DFT results

LaNi2SnP (100) surface [P4/nmm, No. 129], 10.6 Å film | HSE06 hybrid DFT (remark: doubtful: it includes the strain energy of another functional's geometry) | E_surf 1.11 J m-2
CoPTe [Pmn21], (100) surface, 5.4 Å film | HSE06 hybrid DFT | ionisation energy 5.08 eV
ScOsGe [P-62m, No. 189], substitutional silicon on the germanium site (Si(Ge)) (next to 6 Os and 3 Sc), 1 in 9 | MS-PBEl | DOS within ~0.4 eV of E_F 0.275 states/eV per atom
Cs2SeO3 [P-3m1] | SevenNet-l3i5 (machine-learned potential) | B_0 21 GPa